Computed values

| Compound | Case | Theory | Remark | Result |
|---|---|---|---|---|
| hydroxylated SiO2(101) in the α-cristobalite phase with 4.9 single (Q³) silanol sites per nm² | reaction Ru(PhEt)(Et-chd) → Ru(PhEt)* + Et-chd (with further changes of bonds; Ru(PhEt)(Et-chd) = (1-ethyl-1,4-cyclohexadiene)(ethylbenzene)ruthenium), 1.63 nm² periodic slab model | r²SCAN+rVV10 | this method missed its lab check on barriers; a lower path may exist; other bonds change too; the saddle covers only part of the step; the saddle may be that of another motion | activation barrier from the adsorbed state 1.85 eV; transition-state energy relative to the separated reactants 0.84 eV |
| amorphous HfO2 surface with an OH density of 6.7 nm⁻² | reaction O-H* + Si3H8 → O-SiH(SiH3)2* + H2, 1.19 nm² periodic slab model | optB88-vdW//r²SCAN+rVV10 | r2SCAN+rVV10 missed its lab check on barriers; one patch of a glass that a learned potential made | activation barrier from the adsorbed state 1.08 eV; transition-state energy relative to the separated reactants 0.20 eV |
| amorphous InGaZnO4 with 6.9 OH per nm² | reaction O-H* + Ru(PhEt)(Et-chd) → O-Ru(PhEt)(Et-chd·H)* (Ru(PhEt)(Et-chd) = (1-ethyl-1,4-cyclohexadiene)(ethylbenzene)ruthenium), 1.16 nm² cell | optB88-vdW//r²SCAN+rVV10 | r2SCAN+rVV10 missed its lab check on barriers; a lower path may exist; crowded by its periodic images; one patch of a glass that a learned potential made; the slab has a lower form | activation barrier from the adsorbed state 1.00 eV; transition-state energy relative to the separated reactants -0.39 eV |
| bare Cu(111) | reaction Ru(acac)3 → C15H20O6Ru* + H* (by C-H scission; Ru(acac)3 = tris(acetylacetonato)ruthenium), 1.48 nm² cell | RPBE//r²SCAN+rVV10 | r2SCAN+rVV10 missed its lab check on barriers; a lower, reacted state exists | activation barrier from the adsorbed state 0.97 eV |
| clean Ru(0001) surface | reaction TiBr4 → TiBr4* (between the inhibitors) at a full inhibitor layer of butanethiol (bound by BuSH → C4H9S* + ½ H2; 5.7 per nm²), less one molecule per cell,, 1.57 nm² periodic slab model | optB88-vdW//r²SCAN+rVV10 | not checked against measurements; the adsorbed precursor is ionized, so this holds only at about one per cell; the inhibitors move aside, over an unknown barrier; the top may be a constrained point on the way into the layer | activation barrier from the adsorbed state 1.25 eV |
| hydroxylated m-ZrO2(-111) with 4.5 bridging OH/nm² | reaction Mo(cht)(CO)3 → Mo(cht)(CO)2* + CO (Mo(cht)(CO)3 = tricarbonyl(cycloheptatriene)molybdenum), 1.33 nm² periodic slab model | HSE06-D3(BJ)//r²SCAN+rVV10 | r2SCAN+rVV10 missed its lab check on barriers; a lower, reacted state exists; includes a rearrangement of the surface; the saddle may be that of another motion | activation barrier from the adsorbed state 1.92 eV |
| amorphous Si3N4 with 4.3 F and 4.3 NH per nm² | reaction N-H* + Ru(EtCp)2 → N-Ru(EtCp)* + EtCpH (Ru(EtCp)2 = bis(ethylcyclopentadienyl)ruthenium), 1.16 nm² cell | r²SCAN+rVV10 | this method missed its lab check on barriers; crowded by its periodic images; its edge-sharing tetrahedra may be unusually reactive; one patch of a glass that a learned potential made; the slab has a lower form | activation barrier from the adsorbed state 2.55 eV |
| amorphous TiO2 with 4.1 OH/nm² after O-H* + Mo(cht)(CO)3 → O-Mo(CO)3(cht·H)* | reaction Mo(CO)3(cht·H)* + H2 → MoH(CO)3(cht·H)* + H* (with that H on an atom that held the fragment), 1.46 nm² periodic slab model | ωB97M-V//r²SCAN+rVV10 | not checked against measurements; a higher saddle may lie on the way; one patch of a glass that a learned potential made | activation barrier from the adsorbed state 1.37 eV; transition-state energy relative to the separated reactants 1.22 eV |